DFT results

We ran r2SCAN with HSE06 band edges on Mg_Li in monoclinic LiTiF5 [C2/c] (in the growth that favours it most) (remark: further charges may be stable) and found that its formation energy with Fermi level in mid gap is -1.25 eV.